Calculated properties

| Crystal | Space group | Method | Result |
|---|---|---|---|
| RhSbSe | P213 | the study of doping limits (r2SCAN+rVV10, against HSE06's band edges) | n-type doping limit below the conduction-band bottom -0.74 eV; p-type doping limit above the valence-band top -0.19 eV; higher doping limit -0.19 eV |
| Ba2ZnGe2O7 | P-421m | the study of doping limits (r2SCAN, against HSE06's band edges) | n-type doping limit below the conduction-band bottom 0.23 eV |
| CdInBr3 | Pnma | the study of doping limits (r2SCAN+rVV10, against HSE06's band edges) | n-type doping limit below the conduction-band bottom 1.06 eV |
| PrScS3 | Pnma | the study of doping limits (r2SCAN, against HSE06's band edges) | n-type doping limit below the conduction-band bottom -0.02 eV |
| Ba5SrO6 | C2/m | the study of doping limits (r2SCAN+rVV10, against HSE06's band edges) | n-type doping limit below the conduction-band bottom -0.71 eV; p-type doping limit above the valence-band top 0.18 eV |
| PdSe2O5 | C2/c | the study of doping limits (r2SCAN+rVV10, against HSE06's band edges) | n-type doping limit below the conduction-band bottom 0.37 eV; p-type doping limit above the valence-band top -0.27 eV; lower doping limit -0.27 eV |
| MgGa2SnAs4 | I-42m | the study of doping limits (r2SCAN+rVV10, against HSE06's band edges) | n-type doping limit below the conduction-band bottom 0.19 eV; p-type doping limit above the valence-band top 0.55 eV; higher doping limit 0.55 eV |
| AgAlSeS | Cc | the study of doping limits (r2SCAN, against HSE06's band edges) | n-type doping limit below the conduction-band bottom 0.97 eV; p-type doping limit above the valence-band top 0.04 eV; lower doping limit 0.04 eV |
| scheelite-type BaWO4 | I41/a | the study of doping limits (r2SCAN, against HSE06's band edges) | n-type doping limit below the conduction-band bottom 0.87 eV; p-type doping limit above the valence-band top 1.36 eV |
| Sr3Al2P4 | C2/c | the study of doping limits (r2SCAN+rVV10, against HSE06's band edges) | n-type doping limit below the conduction-band bottom -0.284 eV; p-type doping limit above the valence-band top -0.19 eV |
| LiSrBi | Pnma | the study of doping limits (r2SCAN, against HSE06's band edges) | n-type doping limit below the conduction-band bottom -0.25 eV; p-type doping limit above the valence-band top -0.93 eV |
| CdBeSe2 | Pna2_1 | the study of doping limits (r2SCAN, against HSE06's band edges) | n-type doping limit below the conduction-band bottom 0.216 eV; p-type doping limit above the valence-band top -0.39 eV |